NaPt3Be2 (P4/mmm); r²SCAN; volumetric mass density: 12.88 g/cm3; decomposition energy ΔEd (compound minus competing phases): 24 meV atom⁻¹; cohesive energy: 4.89 eV/atom; electronic density of states at the Fermi level N(EF): 0.24 per eV per atom
RbSeO2F (Pnma); r²SCAN+rVV10; volumetric mass density: 4.00 g/cm3; decomposition energy ΔEd (compound minus competing phases): -31 meV atom⁻¹; cohesive energy: 3.72 eV/atom
La10Sn3Te3 (P-62m); r²SCAN; volumetric mass density: 6.61 g/cm3; decomposition energy ΔEd (compound minus competing phases): 23 meV atom⁻¹; cohesive energy: 4.58 eV/atom; electronic density of states at the Fermi level N(EF): 0.66 per eV per atom
La₄N₃F (Pm3̄m); r²SCAN; volumetric mass density: 7.02 g/cm3; decomposition energy ΔEd (compound minus competing phases): 104 meV atom⁻¹; cohesive energy: 5.73 eV/atom; electronic density of states at the Fermi level N(EF): 0.31 per eV per atom
K₂NaVOF₅ (I4mm); r²SCAN+U; volumetric mass density: 3.11 g/cm3; decomposition energy ΔEd (compound minus competing phases): -32 meV atom⁻¹
Sr₃CaO₄ (Pm3̄m); r²SCAN; volumetric mass density: 4.64 g/cm3; decomposition energy ΔEd (compound minus competing phases): 38 meV atom⁻¹; cohesive energy: 5.35 eV/atom
CrSiSe₃ (R3̄); r²SCAN+rVV10; volumetric mass density: 4.77 g/cm3; decomposition energy ΔEd (compound minus competing phases): -26 meV atom⁻¹; cohesive energy: 4.00 eV/atom
Mn₃CoB₄ (Pm); r²SCAN; volumetric mass density: 6.79 g/cm3; decomposition energy ΔEd (compound minus competing phases): 38 meV atom⁻¹; cohesive energy: 5.28 eV/atom; electronic density of states at the Fermi level N(EF): 0.32 per eV per atom
Fe₄CoGa (P4/mmm); r²SCAN; volumetric mass density: 8.17 g/cm3; decomposition energy ΔEd (compound minus competing phases): 80 meV atom⁻¹; cohesive energy: 4.45 eV/atom; electronic density of states at the Fermi level N(EF): 0.54 per eV per atom
MnCo3Si4 (R3); r²SCAN; volumetric mass density: 6.61 g/cm3; decomposition energy ΔEd (compound minus competing phases): 32 meV atom⁻¹; cohesive energy: 4.93 eV/atom; electronic density of states at the Fermi level N(EF): 0.07 per eV per atom
CaIrB (Pnma); r²SCAN; volumetric mass density: 7.19 g/cm3; decomposition energy ΔEd (compound minus competing phases): 145 meV atom⁻¹; cohesive energy: 5.64 eV/atom; electronic density of states at the Fermi level N(EF): 0.44 per eV per atom
Mn₂Ga₃ (P3̄m1); r²SCAN; volumetric mass density: 6.63 g/cm3; decomposition energy ΔEd (compound minus competing phases): 53 meV atom⁻¹; cohesive energy: 3.15 eV/atom; electronic density of states at the Fermi level N(EF): 0.34 per eV per atom
GeF₂ (P2₁2₁2₁); r²SCAN; volumetric mass density: 3.75 g/cm3; decomposition energy ΔEd (compound minus competing phases): 12 meV atom⁻¹; cohesive energy: 4.05 eV/atom; vs measured: density = 3.64 g/cm³ (orthorhombic, 298 K), cohesive energy = 4.19 eV per atom (heats of formation)
PbTi₂O₅ (C2); r²SCAN; volumetric mass density: 6.43 g/cm3; decomposition energy ΔEd (compound minus competing phases): 14 meV atom⁻¹; cohesive energy: 6.13 eV/atom
SrIr6B4 (P6/mmm); r²SCAN; volumetric mass density: 13.50 g/cm3; decomposition energy ΔEd (compound minus competing phases): 63 meV atom⁻¹; cohesive energy: 6.65 eV/atom; electronic density of states at the Fermi level N(EF): 0.38 per eV per atom
Te₂O₅ (P2₁); r²SCAN; volumetric mass density: 5.58 g/cm3; decomposition energy ΔEd (compound minus competing phases): -7 meV atom⁻¹; cohesive energy: 3.68 eV/atom; vs measured: density = 5.69 g/cm³
monoclinic Dy2O3 (C2/m); r²SCAN; volumetric mass density: 9.06 g/cm3; decomposition energy ΔEd (compound minus competing phases): 27 meV atom⁻¹; vs measured: Dy2O3 (Ia-3): density = 8 g/cm³
Ca₃Ag₆Sn₅ (Immm); r²SCAN+rVV10; volumetric mass density: 7.09 g/cm3; decomposition energy ΔEd (compound minus competing phases): 3 meV atom⁻¹; cohesive energy: 3.44 eV/atom; electronic density of states at the Fermi level N(EF): 0.38 per eV per atom
Zn₃BeTe₄ (P4̄3m); r²SCAN; volumetric mass density: 5.50 g/cm3; decomposition energy ΔEd (compound minus competing phases): 12 meV atom⁻¹; cohesive energy: 2.69 eV/atom
Ba₃Ir (P6₃/mcm); r²SCAN; volumetric mass density: 4.89 g/cm3; cohesive energy: 3.50 eV/atom; electronic density of states at the Fermi level N(EF): 0.77 per eV per atom
Pd₅Ga₃ (Pbam); r²SCAN; volumetric mass density: 10.57 g/cm3; decomposition energy ΔEd (compound minus competing phases): 13 meV atom⁻¹; cohesive energy: 4.26 eV/atom; electronic density of states at the Fermi level N(EF): 0.39 per eV per atom
Sc₅Pt₃ (P6₃/mcm); r²SCAN+rVV10; volumetric mass density: 8.77 g/cm3; decomposition energy ΔEd (compound minus competing phases): 25 meV atom⁻¹; cohesive energy: 6.00 eV/atom; electronic density of states at the Fermi level N(EF): 0.91 per eV per atom
Ho2MnSi2 (C2/m); r²SCAN; volumetric mass density: 7.42 g/cm3; decomposition energy ΔEd (compound minus competing phases): -8 meV atom⁻¹; electronic density of states at the Fermi level N(EF): 0.15 per eV per atom
CuGaTeS (I2₁2₁2₁); r²SCAN+rVV10; volumetric mass density: 5.42 g/cm3; decomposition energy ΔEd (compound minus competing phases): 64 meV atom⁻¹; cohesive energy: 3.64 eV/atom
Ti₆Ga₂N (P4/mmm); r²SCAN; volumetric mass density: 5.48 g/cm3; decomposition energy ΔEd (compound minus competing phases): 54 meV atom⁻¹; cohesive energy: 5.04 eV/atom; electronic density of states at the Fermi level N(EF): 0.80 per eV per atom
LiAlSnS₄ (I4̄); rev-vdW-DF2; volumetric mass density: 2.93 g/cm3; decomposition energy ΔEd (compound minus competing phases): 46 meV atom⁻¹
Mg₃TeSe₂ (Cc); r²SCAN+rVV10; volumetric mass density: 3.51 g/cm3; decomposition energy ΔEd (compound minus competing phases): 27 meV atom⁻¹; cohesive energy: 3.52 eV/atom
InSnO₃ (P3̄1m); r²SCAN; volumetric mass density: 5.47 g/cm3; decomposition energy ΔEd (compound minus competing phases): 77 meV atom⁻¹; cohesive energy: 4.53 eV/atom
BaSnF₆ (R3̄); r²SCAN+rVV10; volumetric mass density: 5.41 g/cm3; decomposition energy ΔEd (compound minus competing phases): -121 meV atom⁻¹; cohesive energy: 4.80 eV/atom
La₃HgO₂ (C2/m); r²SCAN; volumetric mass density: 6.71 g/cm3; decomposition energy ΔEd (compound minus competing phases): 58 meV atom⁻¹; cohesive energy: 5.18 eV/atom; electronic density of states at the Fermi level N(EF): 0.49 per eV per atom
ScTi₃N₄ (R3̄m); r²SCAN; volumetric mass density: 5.14 g/cm3; decomposition energy ΔEd (compound minus competing phases): 3 meV atom⁻¹; cohesive energy: 6.65 eV/atom; electronic density of states at the Fermi level N(EF): 0.34 per eV per atom
Mg₄CdS₅ (I4̄m2); r²SCAN; volumetric mass density: 2.65 g/cm3; decomposition energy ΔEd (compound minus competing phases): 27 meV atom⁻¹; cohesive energy: 3.75 eV/atom